First-principles data

rev-vdW-DF2 run on PtSeTe in #156, neutral Pt-on-Te antisite (Pt_{Te}), 27-atom simulation cell finished: mean radial displacement of the defect's first coordination shell (positive outward) = -0.152 Å, largest displacement of a host atom = 0.365 Å
PBE run on ordered Mg0.75Zn0.25O in #65, neutral Mg vacancy (V_{Mg}) (site 1 of 2), 32-atom simulation cell finished: mean radial displacement of the defect's first coordination shell (positive outward) = 0.131 Å, largest displacement of a host atom = 0.150 Å
rev-vdW-DF2 run on ScGe2SbTe5 in #156, neutral Ge vacancy (V_{Ge}) (site 2 of 2), 36-atom simulation cell finished: mean radial displacement of the defect's first coordination shell (positive outward) = -0.052 Å, largest displacement of a host atom = 0.354 Å
PBE run on Al2YInN4 in #156, neutral In vacancy (V_{In}), 32-atom simulation cell finished: mean radial displacement of the defect's first coordination shell (positive outward) = 0.122 Å, largest displacement of a host atom = 0.174 Å
LDA run on fluorite-type CoSi2 in Fm-3m, neutral Si vacancy, 48-atom cell finished: mean radial displacement of the defect's first coordination shell (positive outward) = -0.108 Å, largest displacement of a host atom = 0.108 Å
PBEsol run on molybdenum mononitride in #194, neutral Mo vacancy (V_{Mo}) (site 1 of 2), 32-atom simulation cell finished: mean radial displacement of the defect's first coordination shell (positive outward) = 0.028 Å, largest displacement of a host atom = 0.165 Å
PBEsol run on CuZrSiP in #129, neutral Si-on-Cu antisite (Si_{Cu}), 32-atom simulation cell finished: mean radial displacement of the defect's first coordination shell (positive outward) = 0.021 Å, largest displacement of a host atom = 0.114 Å
LDA run on PtZrSi2 in #51, neutral Pt vacancy (V_{Pt}), 32-atom simulation cell finished: mean radial displacement of the defect's first coordination shell (positive outward) = -0.015 Å, largest displacement of a host atom = 0.281 Å
PBE run on InSc2Y2N5 in #12, neutral N vacancy (V_{N}) (next to 2 In, 1 Sc and 3 Y), 30-atom simulation cell finished: mean radial displacement of the defect's first coordination shell (positive outward) = 0.053 Å, largest displacement of a host atom = 0.132 Å
r2SCAN run on IrTiO4 in #113, neutral Ir vacancy (V_{Ir}), 24-atom simulation cell finished: mean radial displacement of the defect's first coordination shell (positive outward) = 0.113 Å, largest displacement of a host atom = 0.194 Å
PBEsol run on AlGa2As2Sb in #44, neutral Sb vacancy (V_{Sb}), 30-atom simulation cell finished: mean radial displacement of the defect's first coordination shell (positive outward) = -0.507 Å, largest displacement of a host atom = 0.618 Å
PBE+D3(BJ) run on CuC2N2S2 in #2, neutral S vacancy (V_{S}), 28-atom simulation cell finished: mean radial displacement of the defect's first coordination shell (positive outward) = 0.145 Å, largest displacement of a host atom = 0.592 Å
PBE run on pyrite-type copper disulphide, neutral Cu vacancy (V_{Cu}), 24-atom simulation cell finished: mean radial displacement of the defect's first coordination shell (positive outward) = 0.087 Å, largest displacement of a host atom = 0.105 Å
PBE run on Zr2CN in #123, neutral Zr vacancy (V_{Zr}) (next to 6 N), 48-atom simulation cell finished: mean radial displacement of the defect's first coordination shell (positive outward) = 0.096 Å, largest displacement of a host atom = 0.115 Å
r2SCAN run on cubic strontium titanium trioxide in #221, neutral O vacancy (V_{O}), 40-atom simulation cell finished: mean radial displacement of the defect's first coordination shell (positive outward) = 0.081 Å, largest displacement of a host atom = 0.106 Å
PBE run on Al5GaP6 in #8, neutral Al vacancy (V_{Al}) (site 1 of 5), 36-atom simulation cell finished: mean radial displacement of the defect's first coordination shell (positive outward) = -0.032 Å, largest displacement of a host atom = 0.046 Å
PBEsol run on ordered Ga0.75Al0.25P0.75As0.25 in #160, neutral As vacancy (V_{As}), 32-atom simulation cell finished: mean radial displacement of the defect's first coordination shell (positive outward) = -0.194 Å, largest displacement of a host atom = 0.206 Å
r2SCAN run on VZrP in #62, neutral vanadium-on-P antisite, 24-atom simulation cell finished: mean radial displacement of the defect's first coordination shell (positive outward) = 0.030 Å, largest displacement of a host atom = 0.088 Å
rev-vdW-DF2 run on ordered MoSTe0.5Se0.5 in #156, neutral Se vacancy (V_{Se}) (site 2 of 2), 36-atom simulation cell finished: mean radial displacement of the defect's first coordination shell (positive outward) = 0.001 Å, largest displacement of a host atom = 0.058 Å
PBE run on PdPt2 in #164, neutral Pt-on-Pd antisite (Pt_{Pd}), 27-atom simulation cell finished: mean radial displacement of the defect's first coordination shell (positive outward) = 0.001 Å, largest displacement of a host atom = 0.007 Å
PBEsol run on ZnMn in #221, neutral Mn vacancy (V_{Mn}), 32-atom simulation cell finished: mean radial displacement of the defect's first coordination shell (positive outward) = -0.131 Å, largest displacement of a host atom = 0.131 Å
PBEsol run on ordered Ga0.5Al0.5Sb in #160, neutral Sb vacancy (V_{Sb}) (next to 1 Al and 3 Ga), 28-atom simulation cell finished: mean radial displacement of the defect's first coordination shell (positive outward) = -0.319 Å, largest displacement of a host atom = 0.824 Å
PBE run on ordered Ge0.5Si2.5N4 in #6, neutral N vacancy (V_{N}) (site 3 of 8), 42-atom simulation cell finished: mean radial displacement of the defect's first coordination shell (positive outward) = -0.088 Å, largest displacement of a host atom = 0.216 Å
r2SCAN run on KTaO3 in Pm-3m, neutral Ta vacancy, 35-atom cell finished: mean radial displacement of the defect's first coordination shell (positive outward) = 0.132 Å, largest displacement of a host atom = 0.171 Å